With PBEsol, we obtain for cubic tungstic oxide (+0.75% equibiaxial strain in (110)) a density of 6.946 g/cm³, a mean distance to the nearest neighbour of 1.905 Å, a shortest distance from W to its first shell of neighbours of 1.902 Å, a longest distance from W to its first shell of neighbours of 1.915 Å and a strain normal to the (110) plane of -0.578 %. Experimentally, unstrained WO3 (monoclinic, P21/c) has a density of 7.2 g/cm³.

Calculations on PbHgSTe (space group R3m, rhombohedral) with PBEsol yield a density of 8.912 g/cm³, a mean distance to the nearest neighbour of 2.903 Å, a lattice constant a of 4.252 Å, a lattice constant c of 20.26 Å and a mean distance from the Hg site to its 6 nearest neighbours of 2.917 Å.

Calculations on InGa5As3P3 (space group P3m1) with LDA yield a density of 4.993 g/cm³, a mean distance to the nearest neighbour of 2.386 Å, a lattice constant a of 3.921 Å, a lattice constant c of 19.52 Å and a mean distance from the P site to its 4 nearest neighbours of 2.374 Å.

With PBEsol, we obtain for CrPO5 (space group P4/n) a density of 3.209 g/cm³, a mean distance to the nearest neighbour of 1.543 Å, a lattice constant a of 5.844 Å, a lattice constant c of 4.938 Å and a mean distance from the Cr site to its first shell of neighbours of 1.551 Å.

Calculations on cesium strontium bromide (space group Pnma, orthorhombic) with r²SCAN yield a density of 3.891 g/cm³, a mean distance to the nearest neighbour of 3.155 Å, a lattice constant a of 9.877 Å, a lattice constant b of 4.669 Å, a lattice constant c of 17.04 Å and a mean distance from the Sr site to its 6 nearest neighbours of 3.068 Å.

With PBEsol, we obtain for Cs2ZrI6 (space group Fm-3m) (-1.6% biaxial strain in the (001) plane) a density of 4.936 g/cm³, a mean distance to the nearest neighbour of 3.101 Å, a shortest distance from I to its first shell of neighbours of 2.837 Å, a longest distance from I to its first shell of neighbours of 2.855 Å and a strain normal to the (001) plane of 1.574 %.

Calculations on NaCaO2 (space group P4/mmm, tetragonal) with PBEsol yield a density of 2.959 g/cm³, a mean distance to the nearest neighbour of 2.359 Å, a lattice constant a of 3.363 Å, a lattice constant c of 4.717 Å and a mean distance from the Na site to its 4 nearest neighbours of 2.368 Å.

With PBEsol, we obtain for CoRhLu2C2 (space group Pmmm, orthorhombic) a density of 10.31 g/cm³, a mean distance to the nearest neighbour of 2.028 Å, a lattice constant a of 3.554 Å, a lattice constant b of 3.772 Å, a lattice constant c of 6.436 Å and a mean distance from the Rh site to its 2 nearest neighbours of 1.886 Å.

Calculations on GaInTe2 (space group Pm, monoclinic) with PBE+D3(BJ) yield a density of 5.638 g/cm³, a mean distance to the nearest neighbour of 2.652 Å, a lattice constant a of 7.281 Å, a lattice constant b of 4.189 Å, a lattice constant c of 8.829 Å and a β of the conventional cell of 105.9 °.

With r²SCAN, we obtain for GaInSiO4 (space group C2/m, monoclinic) a density of 4.536 g/cm³, a mean distance to the nearest neighbour of 1.850 Å, a lattice constant a of 12.01 Å, a lattice constant b of 6.965 Å, a lattice constant c of 4.845 Å and a β of the conventional cell of 91.57 °.

Calculations on SnK2Br3I3 (space group Fmm2, orthorhombic) with PBE yield a density of 3.722 g/cm³, a mean distance to the nearest neighbour of 3.008 Å, a lattice constant a of 10.96 Å, a lattice constant c of 11.43 Å and a mean distance from the K site to its 12 nearest neighbours of 4.013 Å.

With PBEsol, we obtain for BiP (space group P-6m2) a density of 8.237 g/cm³, a mean distance to the nearest neighbour of 2.910 Å, a lattice constant a of 3.870 Å, a lattice constant c of 3.730 Å and a shortest distance from Bi to another atom of 2.910 Å.

Calculations on EuRhPdAl9 (space group P-6m2) with PBEsol yield a density of 4.555 g/cm³, a mean distance to the nearest neighbour of 2.580 Å, a lattice constant a of 8.092 Å, a lattice constant c of 3.884 Å and a mean distance from the Rh site to its 3 nearest neighbours of 2.325 Å.

With PBEsol, we obtain for CdCr6Ge (space group Pm-3, cubic) (+1.6% equibiaxial strain in (001)) a density of 8.134 g/cm³, a mean distance to the nearest neighbour of 2.221 Å, a shortest distance from Cr to its first shell of neighbours of 2.069 Å, a longest distance from Cr to its first shell of neighbours of 2.143 Å and a strain normal to the (001) plane of -1.025 %.

Calculations on Ti2Zr3N5 (space group I4/mmm, tetragonal) with PBEsol yield a density of 6.673 g/cm³, a mean distance to the nearest neighbour of 2.173 Å, a lattice constant a of 3.143 Å, a lattice constant c of 22.14 Å and a mean distance from the Zr site to its 6 nearest neighbours of 2.227 Å.

Calculations on ZrTiO4 (space group P-4m2, tetragonal) with PBEsol yield a density of 5.427 g/cm³, a mean distance to the nearest neighbour of 1.982 Å, a lattice constant a of 3.478 Å, a lattice constant c of 5.138 Å and a mean distance from the Ti site to its 4 nearest neighbours of 1.955 Å. In experiments on ZrTiO4 (orthorhombic, Pbcn), the density is 5.06 g/cm³.